Formula, System, Functional, Remark, Result
Sr₃Zr₂O₇ in the Ruddlesden-Popper structure, "(001) film at -2% biaxial strain, space group Cmc21, the ideal Ruddlesden-Popper cell's axes a ≤ b, single domain at 0 K and fixed strain", LDA, not checked against measurements, "ΔD/(ε_0 ΔE) normal to the film between E = ±1 MV/cm 19.2; induced out-of-plane polarisation at a field of 1 MV/cm 1.62 μC/cm2; stored energy density U (E = 1 MV/cm, out of plane) 0.81 J/cm³"
Sc/F co-doped SrTiO₃ perovskite (1 Sc replacing Ti and 1 F replacing O per 8 f.u.), "lowest arrangement found, stress-free, space group Cm, pseudocubic axes a ≤ b ≤ c, single domain at 0 K and fixed strain", r2SCAN+rVV10 with PBEsol's Born charges and ε∞, "this method missed its lab check; seems to include a switch that may be irreversible; the cell is polar, so this may be a frozen ferroelectric's response; omits the quantum motion that keeps real SrTiO3 non-polar", "b-axis large-signal dielectric constant κ for a ±1 MV/cm field swing 185; induced polarization along b at 1 MV/cm (stiffer sense) 11.57 μC/cm2; energy storage density at 1 MV/cm along b, in the stiffer direction 4.43 J/cm³; change in polarization on applying 1 MV/cm along the softer of the ±b directions 20.98 μC/cm2; stored energy density at 1 MV/cm along the b axis for the softer field polarity 5.46 J/cm³"
TiO₂ in the rutile structure with Be on 1 of the Ti sites and 1 O site left vacant in 16 formula units, "lowest arrangement found, stress-free, space group P1, the ideal rutile cell's axes a ≤ b, single domain at 0 K and fixed strain", r2SCAN+rVV10 with PBEsol's Born charges and ε∞, "this method missed its lab check; the rutile cell is partly reconstructed; the rutile cell can't hold a distortion that may lower it; the cell is polar, so this may be a frozen ferroelectric's response; undoped rutile TiO2 comes out much too soft", ε_r along c between E = −1 and +1 MV/cm 160; P(1 MV/cm) − P(0) along c in the stiffer sense 12.70 μC/cm2; stored energy density at 1 MV/cm along c (stiffer field polarity) 5.67 J/cm³; induced polarization at 1 MV/cm in the softer direction along the c axis 15.54 μC/cm2; energy storage density at 1 MV/cm in the softer direction along the c axis 7.02 J/cm³
anatase TiO2, "(101) film at +3% biaxial strain, space group C2/m, the ideal anatase cell's axes, single domain at 0 K and fixed strain", LDA, the same calculation in r2SCAN+rVV10 missed its lab check, "ΔD/(ε_0 ΔE) normal to the film between E = ±1 MV/cm 39.8; induced out-of-plane polarisation at a field of 1 MV/cm 3.44 μC/cm2; stored energy density U (E = 1 MV/cm, out of plane) 1.71 J/cm³"
8-formula-unit SrTiO₃ perovskite supercell with 4 Ca substituted for Sr, "one quasi-random cell, (110) film at +2% biaxial strain, space group P1, pseudocubic axes a ≤ b, single domain at 0 K and fixed strain", r2SCAN+rVV10 with PBEsol's Born charges and ε∞, "this method missed its lab check; the perovskite cell's tilts and polarity may come from its cation order; for one orientation of the dopants; the cell is polar, so this may be a frozen ferroelectric's response; omits the quantum motion that keeps real SrTiO3 non-polar", ΔD/(ε_0 ΔE) normal to the film between E = ±1 MV/cm 106; out-of-plane induced polarization at 1 MV/cm (stiffer sense) 7.19 μC/cm2; out-of-plane energy storage density at 1 MV/cm (stiffer polarity) 3.48 J/cm³
superlattice of alternating (110) layers of perovskite SrTiO₃ and BaTiO₃, "3 and 1 cation planes in turn, stress-free, space group Pm, pseudocubic axes a ≤ b, single domain at 0 K and fixed strain", r2SCAN+rVV10 with PBEsol's Born charges and ε∞, "this method missed its lab check; functionals disagree on how polar it is; seems to include a switch that may be irreversible; the cell is polar, so this may be a frozen ferroelectric's response; omits the quantum motion that keeps real SrTiO3 non-polar", "secant permittivity along the layer normal between ±1 MV/cm 328; induced polarization P_ind (1 MV/cm, E ⊥ layers) 28.92 μC/cm2; energy storage density at 1 MV/cm perpendicular to the layers 4.49 J/cm³"
In-doped rutile TiO₂ with 1 In replacing Ti and 1 interstitial Li per 8 formula units, "lowest arrangement found, stress-free, space group P1, the ideal rutile cell's axes a ≤ b, single domain at 0 K and fixed strain", r2SCAN+rVV10 with PBEsol's Born charges and ε∞, "this method missed its lab check; functionals disagree on how polar it is; the cell is polar, so this may be a frozen ferroelectric's response; undoped rutile TiO2 comes out much too soft", ε_r along c between E = −1 and +1 MV/cm 101; P(1 MV/cm) − P(0) along c in the stiffer sense 7.88 μC/cm2; stored energy density at 1 MV/cm along c (stiffer field polarity) 3.81 J/cm³; induced polarization at 1 MV/cm in the softer direction along the c axis 9.84 μC/cm2; energy storage density at 1 MV/cm in the softer direction along the c axis 5.11 J/cm³
perovskite compound SrTiO₃, "(110) film at -0.5% biaxial strain, space group Cm, pseudocubic axes a ≤ b, single domain at 0 K and fixed strain", r2SCAN+rVV10 with PBEsol's Born charges and ε∞, "this method missed its lab check; functionals disagree on whether it's polar; seems to include a switch that may be irreversible; the cell is polar, so this may be a frozen ferroelectric's response; its symmetry isn't settled; omits the quantum motion that keeps real SrTiO3 non-polar", ΔD/(ε_0 ΔE) normal to the film between E = ±1 MV/cm 260; out-of-plane induced polarization at 1 MV/cm (stiffer sense) 15.38 μC/cm2; out-of-plane energy storage density at 1 MV/cm (stiffer polarity) 5.45 J/cm³
Sn-doped anatase TiO₂ (5 Sn replacing Ti per 8 f.u.), "one quasi-random cell, stress-free, space group P2, the ideal anatase cell's axes a ≤ b, single domain at 0 K and fixed strain", r2SCAN+rVV10 with PBEsol's Born charges and ε∞, this method missed its lab check, "b-axis large-signal dielectric constant κ for a ±1 MV/cm field swing 16.0; induced polarization along b at 1 MV/cm (stiffer sense) 1.32 μC/cm2; energy storage density at 1 MV/cm along b, in the stiffer direction 0.66 J/cm³; change in polarization on applying 1 MV/cm along the softer of the ±b directions 1.33 μC/cm2; stored energy density at 1 MV/cm along the b axis for the softer field polarity 0.67 J/cm³"
La/Al co-doped SrTiO₃ perovskite (1 La replacing Sr and 1 Al replacing Ti per 4 f.u.), "lowest arrangement found, (001) film at +2% biaxial strain, space group P1, pseudocubic axes a ≤ b, single domain at 0 K and fixed strain", PBEsol, "the same calculation in r2SCAN+rVV10 missed its lab check; functionals disagree on how polar it is; for one orientation of the dopants; the cell is polar, so this may be a frozen ferroelectric's response; omits the quantum motion that keeps real SrTiO3 non-polar", ΔD/(ε_0 ΔE) normal to the film between E = ±1 MV/cm 55.2; out-of-plane induced polarization at 1 MV/cm (stiffer sense) 4.73 μC/cm2; out-of-plane energy storage density at 1 MV/cm (stiffer polarity) 2.35 J/cm³
Be-doped rock-salt MgO (4 Be replacing Mg in 16 formula units), "one quasi-random cell, (001) film at +2% biaxial strain, space group P1, pseudocubic axes a ≤ b, single domain at 0 K and fixed strain", r2SCAN+rVV10 with PBEsol's Born charges and ε∞, "not checked against measurements; r2SCAN+rVV10 misses the rise in permittivity seen in real (Be,Mg)O films", "ΔD/(ε_0 ΔE) normal to the film between E = ±1 MV/cm 8.73; induced out-of-plane polarisation at a field of 1 MV/cm 0.68 μC/cm2; stored energy density U (E = 1 MV/cm, out of plane) 0.34 J/cm³"
"TiO₂:Sn (rutile, 1 Sn_Ti in 8 f.u.)", "(110) film clamped to the lattice of RuO2, space group Cm, the ideal rutile cell's axes a ≤ b, single domain at 0 K and fixed strain", PBEsol, "the same calculation in r2SCAN+rVV10 missed its lab check; functionals disagree on whether it's polar; seems to include a switch that may be irreversible; the cell is polar, so this may be a frozen ferroelectric's response; undoped rutile TiO2 comes out much too soft", ΔD/(ε_0 ΔE) normal to the film between E = ±1 MV/cm 191; out-of-plane induced polarization at 1 MV/cm (stiffer sense) 14.23 μC/cm2; out-of-plane energy storage density at 1 MV/cm (stiffer polarity) 7.05 J/cm³
rutile-type TiO₂–ZrO₂ superlattice with (100) interfaces, "2 and 1 cation planes in turn, stress-free, space group Pnn2, the ideal rutile cell's axes, single domain at 0 K and fixed strain", LDA, "the same calculation in r2SCAN+rVV10 missed its lab check; the rutile cell can't hold a distortion that may lower it; the cell is polar, so this may be a frozen ferroelectric's response; undoped rutile TiO2 comes out much too soft", "secant permittivity along the layer normal between ±1 MV/cm 58.5; induced polarization P_ind (1 MV/cm, E ⊥ layers) 5.09 μC/cm2; energy storage density at 1 MV/cm perpendicular to the layers 2.54 J/cm³"
La/Al co-doped SrTiO₃ perovskite (1 La replacing Sr and 1 Al replacing Ti per 4 f.u.), "lowest arrangement found, (001) film clamped to the lattice of LaNiO3, space group P2, pseudocubic axes a ≤ b, single domain at 0 K and fixed strain", r2SCAN+rVV10 with PBEsol's Born charges and ε∞, this method missed its lab check; for one orientation of the dopants; omits the quantum motion that keeps real SrTiO3 non-polar, ΔD/(ε_0 ΔE) normal to the film between E = ±1 MV/cm 72.1; out-of-plane induced polarization at 1 MV/cm (stiffer sense) 6.25 μC/cm2; out-of-plane energy storage density at 1 MV/cm (stiffer polarity) 3.00 J/cm³
Ca₃Ti₂O₇ in the Ruddlesden-Popper structure, "(001) film at -2% biaxial strain, space group Cmc21, the ideal Ruddlesden-Popper cell's axes a ≤ b, single domain at 0 K and fixed strain", PBEsol, "the same calculation in r2SCAN+rVV10 missed its lab check; the cell is polar, so this may be a frozen ferroelectric's response", "ΔD/(ε_0 ΔE) normal to the film between E = ±1 MV/cm 30.7; induced out-of-plane polarisation at a field of 1 MV/cm 2.63 μC/cm2; stored energy density U (E = 1 MV/cm, out of plane) 1.31 J/cm³"
"(Zn, Sb) co-doped rutile TiO₂ with 1 Zn and 2 Sb on Ti sites in 8 formula units", "lowest arrangement found, stress-free, space group Imm2, the ideal rutile cell's axes a ≤ b, single domain at 0 K and fixed strain", LDA, "the same calculation in r2SCAN+rVV10 missed its lab check; the cell is polar, so this may be a frozen ferroelectric's response; undoped rutile TiO2 comes out much too soft", b-axis large-signal dielectric constant κ for a ±1 MV/cm field swing 85.2; induced polarisation along the b axis at 1 MV/cm 7.45 μC/cm2; stored energy density ∫E dP from 0 to 1 MV/cm along b 3.41 J/cm³
perovskite compound SrTiO₃, "(110) film clamped to the lattice of BaSnO3, space group Cc, pseudocubic axes a ≤ b, single domain at 0 K and fixed strain", LDA, "the same calculation in r2SCAN+rVV10 missed its lab check; the cell is polar, so this may be a frozen ferroelectric's response; omits the quantum motion that keeps real SrTiO3 non-polar", "ΔD/(ε_0 ΔE) normal to the film between E = ±1 MV/cm 43.9; induced out-of-plane polarisation at a field of 1 MV/cm 3.80 μC/cm2; stored energy density U (E = 1 MV/cm, out of plane) 1.90 J/cm³"
TiO₂ in the rutile structure with Al on 2 of the Ti sites and 1 O site left vacant in 8 formula units, "lowest arrangement found, (001) film clamped to the lattice of RuO2, space group Cm, the ideal rutile cell's axes a ≤ b, single domain at 0 K and fixed strain", r2SCAN+rVV10 with PBEsol's Born charges and ε∞, this method missed its lab check; undoped rutile TiO2 comes out much too soft, ΔD/(ε_0 ΔE) normal to the film between E = ±1 MV/cm 62.8; out-of-plane induced polarization at 1 MV/cm (stiffer sense) 5.26 μC/cm2; out-of-plane energy storage density at 1 MV/cm (stiffer polarity) 2.56 J/cm³
rutile TiO2 with 1 Be for Ti and 2 Sb for Ti in 8 formula units, "lowest arrangement found, stress-free, space group P1, the ideal rutile cell's axes a ≤ b, single domain at 0 K and fixed strain", r2SCAN+rVV10 with PBEsol's Born charges and ε∞, "this method missed its lab check; the rutile cell is partly reconstructed; the cell is polar, so this may be a frozen ferroelectric's response; undoped rutile TiO2 comes out much too soft", "b-axis large-signal dielectric constant κ for a ±1 MV/cm field swing 38.5; induced polarization along b at 1 MV/cm (stiffer sense) 3.19 μC/cm2; energy storage density at 1 MV/cm along b, in the stiffer direction 1.57 J/cm³; change in polarization on applying 1 MV/cm along the softer of the ±b directions 3.45 μC/cm2; stored energy density at 1 MV/cm along the b axis for the softer field polarity 1.75 J/cm³"
Sn-doped anatase TiO₂ (1 Sn replacing Ti per 8 f.u.), "(001) film at -2% biaxial strain, space group P-42m, the ideal anatase cell's axes a ≤ b, single domain at 0 K and fixed strain", LDA, the same calculation in r2SCAN+rVV10 missed its lab check; its symmetry isn't settled, "ΔD/(ε_0 ΔE) normal to the film between E = ±1 MV/cm 22.1; induced out-of-plane polarisation at a field of 1 MV/cm 1.87 μC/cm2; stored energy density U (E = 1 MV/cm, out of plane) 0.93 J/cm³"
rutile polymorph of TiO₂, "(101) film clamped to the lattice of IrO2, space group P21/c, the ideal rutile cell's axes, single domain at 0 K and fixed strain", LDA, the same calculation in r2SCAN+rVV10 missed its lab check; undoped rutile TiO2 comes out much too soft, "ΔD/(ε_0 ΔE) normal to the film between E = ±1 MV/cm 223; induced out-of-plane polarisation at a field of 1 MV/cm 19.68 μC/cm2; stored energy density U (E = 1 MV/cm, out of plane) 9.04 J/cm³"
"(Al, Sb) co-doped rutile TiO₂ with 1 Al and 1 Sb on Ti sites in 16 formula units", "lowest arrangement found, stress-free, space group Fmm2, the ideal rutile cell's axes a ≤ b, single domain at 0 K and fixed strain", PBEsol, "the same calculation in r2SCAN+rVV10 missed its lab check; the cell is polar, so this may be a frozen ferroelectric's response; undoped rutile TiO2 comes out much too soft", ε_r along c between E = −1 and +1 MV/cm 289; P(1 MV/cm) − P(0) along c in the stiffer sense 23.66 μC/cm2; stored energy density at 1 MV/cm along c (stiffer field polarity) 8.64 J/cm³; induced polarization at 1 MV/cm in the softer direction along the c axis 27.37 μC/cm2; energy storage density at 1 MV/cm in the softer direction along the c axis 10.05 J/cm³
Ruddlesden-Popper Sr2TiO4, "(001) film clamped to the lattice of SrRuO3, space group I4/mmm, the ideal Ruddlesden-Popper cell's axes a ≤ b, single domain at 0 K and fixed strain", PBEsol, the same calculation in r2SCAN+rVV10 missed its lab check, "ΔD/(ε_0 ΔE) normal to the film between E = ±1 MV/cm 19.1; induced out-of-plane polarisation at a field of 1 MV/cm 1.60 μC/cm2; stored energy density U (E = 1 MV/cm, out of plane) 0.80 J/cm³"
anatase TiO₂ supercell of 8 formula units with 1 Sc and 1 Sb substituting for Ti, "lowest arrangement found, stress-free, space group Cm, the ideal anatase cell's axes a ≤ b, single domain at 0 K and fixed strain", PBEsol, "the same calculation in r2SCAN+rVV10 missed its lab check; the cell is polar, so this may be a frozen ferroelectric's response", "large-signal ε_r (E ∥ a, ±1 MV/cm) 82.9; a-axis polarisation induced by a field of 1 MV/cm 7.25 μC/cm2; a-axis stored energy density U at 1 MV/cm 2.37 J/cm³"